First-principles data

We ran r2SCAN on MnBe12 (I4/mmm) and found that its magnetic moment per atom is 0.16 μB/atom.
When WIn2TlF8 (C2/m) is calculated with r2SCAN+U, the magnetic moment per atom is 0.00 μB/atom.
When Lu2Cu(SO4)2(TeO3)2 (P-1) is calculated with r2SCAN+U, the magnetic moment per atom is 0.00 μB/atom.
When ScCoBN (P4/nmm) is calculated with r2SCAN, the magnetic moment per atom is 0.02 μB/atom.
We ran r2SCAN on FeHf2P (P21/m) and found that its magnetic moment per atom is 0.00 μB/atom.
When Cu3Na4CsCl12 (Im-3) is calculated with r2SCAN+rVV10, the magnetic moment per atom is 0.03 μB/atom.
When Zn4Sc5Y (P4/mmm) is calculated with r2SCAN, the magnetic moment per atom is 0.00 μB/atom.
When CoV11 (Immm) is calculated with r2SCAN, the magnetic moment per atom is 0.05 μB/atom.
We ran r2SCAN+rVV10 on UAc2K2S6 (C2/m) and found that its magnetic moment per atom is 0.18 μB/atom.
When Cu2Ni9Cr (P4/mmm) is calculated with r2SCAN, the magnetic moment per atom is 0.56 μB/atom.
When Pt4Ni5 (C2/m) is calculated with r2SCAN, the magnetic moment per atom is 0.65 μB/atom.
We ran r2SCAN on Bi3IrO7 (Cmcm) and found that its magnetic moment per atom is 0.07 μB/atom.
When FeIr3Al4 (I4/mmm) is calculated with r2SCAN, the magnetic moment per atom is 0.00 μB/atom.
When americium oxychloride (AmOCl) (P4/nmm) is calculated with r2SCAN, the magnetic moment per atom is 2.00 μB/atom.
We ran r2SCAN+U on Ni3O4 (Fd-3m) and found that its magnetic moment per atom is 0.00 μB/atom.
When NH4CuPO4·H2O (Pmn21) is calculated with r2SCAN+U+rVV10, the magnetic moment per atom is 0.07 μB/atom.
We ran r2SCAN+U on HfGeVO6 (P42nm) and found that its magnetic moment per atom is 0.00 μB/atom.
We ran r2SCAN+U on MnAgO3 (Im-3) and found that its magnetic moment per atom is 0.70 μB/atom.
We ran r2SCAN on AgEu (Pnma) and found that its magnetic moment per atom is 3.69 μB/atom.
When OsAg3Br2F6 (C2/m) is calculated with r2SCAN, the magnetic moment per atom is 0.00 μB/atom.
We ran r2SCAN+U+rVV10 on CrKCs2Br6 (Fm-3m) and found that its magnetic moment per atom is 0.00 μB/atom.
We ran r2SCAN+U on AgMnHF6 (P1) and found that its magnetic moment per atom is 0.33 μB/atom.
We ran r2SCAN+rVV10 on Ba6AgP2 (P-31m) and found that its magnetic moment per atom is 0.09 μB/atom.
We ran r2SCAN on MnTl3K3O8 (R-3m) and found that its magnetic moment per atom is 0.00 μB/atom.